First-principles data

## monoclinic hafnium dioxide [P2₁/c], scandium–vacancy complex (Sc_{Hf}–Vac_{O}), charge 0, spin 1/2, on the O site with 3 Hf at a mean 2.08 Å, about C1 symmetry, nucleus: Sc with 6 O at 2.05 to 2.23 Å, part of the defect, 4.1 Å from the atom with the most spin
hybrid DFT (HSE06) results
remark: not checked against measurements
quadrupole coupling eQVzz/h of ⁴⁵Sc: -29.0 MHz
field-gradient asymmetry η: 0.28

## 2H-aluminum nitride, scandium–yttrium complex (Sc_{Al}–Y_{Al}), charge -1, spin 1/2, about C1 symmetry, nucleus: Sc with 4 N at 2.04 to 2.11 Å, part of the defect and with the most spin
DD-PBE0 on HSE06 geometries results
remark: not checked against measurements; the sign means little, as η is near 1
quadrupole coupling eQVzz/h of ⁴⁵Sc: -16.8 MHz